Simulation summary

Task: estimate the r2SCAN+rVV10 result for an unsupported (100) thin film of β-phase (C2/m) Ga$_{2}$O$_{3}$ with a thickness of 6 cation layers (indexed on a 12.2 × 3.0 × 5.8 Å cell, 2×1 cell, with 2 × (O replaced by NH) on each face per 35 Å² cell) (remark: not checked against measurements).
Answer: surface stress f$_{xx}$ (x along the 6.08 Å cell edge, tensile > 0) 2.26 N/m, in-plane surface stress normal to the 6.08 Å lattice vector (positive = tensile) 0.26 N/m and magnitude of the shear component of the surface stress along the 6.08 Å axis 0.00 N/m